Computed values

- tetragonal IrCu₂Ga₇ (P4/mnc), (1 0 3) surface plane: r2SCAN workfunction 4.52 eV
- orthorhombic KAu₃Cd₂ (Cmcm), (1 3 0) surface plane: r2SCAN workfunction 3.65 eV
- orthorhombic SmIrSb (Pnma), (1 0 1) surface plane: r2SCAN workfunction 3.12 eV
- orthorhombic BaPdGe₂ (Cmcm), (1 5 0) surface plane: r2SCAN workfunction 3.39 eV
- tetragonal TlCu₄S₃ (P4/mmm), (1 0 2) surface plane: r2SCAN workfunction 4.90 eV
- Ba8Bi4O3 (C2), (10-1) surface: r2SCAN+rVV10 workfunction 2.11 eV
- orthorhombic Sc₃SbTe₂ (Immm), (0 1 0) surface plane: r2SCAN workfunction 3.42 eV
- MnP-type tungsten monophosphide, (0 1 1) surface plane: r2SCAN workfunction 5.02 eV
- A15 V3Pt (Pm-3n), (211) surface: r2SCAN workfunction 4.11 eV
- cubic Na₂Pd₆P (Fm-3m), (3 1 1) surface plane: r2SCAN workfunction 4.00 eV
- rhombohedral SrCu₄As₂ (R-3m), (0001) surface plane: r2SCAN+rVV10 workfunction 2.50 eV
- tetragonal Hf₃Al₂ (P4₂/mnm), (1 0 1) surface plane: r2SCAN workfunction 4.46 eV